{"formula": "gas-phase dissociative ionization e⁻ + iPr-fmd → (CH3)2CHNCHN + iPr⁺ + 2 e⁻", "case": "parent molecule: the neutral radical of the N,N'-diisopropylformamidinato ligand", "xc": "ωB97M-V//ωB97X-D3(BJ)", "remark": "not checked against measurements", "reaction threshold energy from thermochemistry at 0 K [eV]": 10.49}